DFT results

| Compound | Space group | Case | Theory | Remark | Result |
|---|---|---|---|---|---|
| corundum-type indium(III) oxide(101̄1) | - | 6.9 Å film | PBE | - | mean nearest-neighbor separation 2.128 angstrom; extent of the slab's atomic coordinates along the surface normal 4.762 angstrom; shortest nearest-neighbor distance 2.080 angstrom |
| manganese(II) sulfide | R3̄m, no. 166 | neutral sulfur vacancy, 28-atom cell | r²SCAN+rVV10 | - | net μ_spin per cell 0.000 Bohr magnetons; maximum site-projected spin moment 4.318 Bohr magnetons |
| lanthanum niobate(001) | I4₁/a, no. 88 | 8.6 Å film | PBE0@PBE | - | E_vac − E_VBM 8.41 eV |
| hexagonal cadmium sulphide(112̄0) | - | 8.3 Å film | PET-OMat-S (machine-learned potential) | - | E_surf 0.31 J/m² |
| ordered Ge₀.₅Si₀.₅O₂ | P2/c, no. 13 | - | HSE06@PBE | - | theoretical band gap E_g 5.33 eV |
| CoSBr | Pmmn, no. 59 | freestanding sheet, 2 layers | WC+SOC | doubtful: differences from other cells or methods may come from unequal k-meshes, smearings or other settings | density of states within about 0.2 eV of the Fermi energy 0.313 states/eV per atom |
| Ba₄BiAs | Cmcm, no. 63 | - | LDA | doubtful: it includes the strain energy of another functional's geometry | E_form -0.82 eV atom⁻¹ |
| NbMo₃Co₈ | P4̄m2, no. 115 | - | MACE-MPA-0 (machine-learned potential) | - | bulk modulus B_0 206 GPa |